DFT results

PET-OMat-S (machine-learned potential) gives MgW2Si2 (P4/mbm) (remark: without LO-TO splitting) a highest optical phonon frequency at Γ of 505 1/cm.

PET-OMAD-S (machine-learned potential) predicts that In2B4N3P3 (C222) has a frequency of the lowest Γ-point optical mode (negative values denote imaginary frequencies) of -72.14 1/cm.